Computed values

* orthorhombic Ba1 O8 Pb5 Zr1 [Immm]: DFT-r2SCAN enthalpy of formation -1.83 eV atom⁻¹
* trigonal Bi2 N2 O2 Si1 [P-3m1]: vdW-DF-C09 enthalpy of formation -0.45 eV atom⁻¹